| compound | system | theory | remark | b(⁹¹Zr) (axial hf coupling, A∥ = a + 2b) [MHz] |
|---|---|---|---|---|
| baddeleyite (ZrO2) | defect pair of a F interstitial and a H interstitial (F_i–H_i), charge +1, spin 1/2, about C1 symmetry, nucleus: Zr with 7 O at 2.06 to 2.27 Å, 3.06 Å from the atom with the most spin | HSE06 | the isotropic part lacks core polarization | -0.12 |